Simulation summary

With LAK, we obtain for CoNiGeSi (Pm) ((001) plane strained biaxially by -1%) a density of states within about 0.4 eV of the Fermi level of 0.287 states/eV per atom.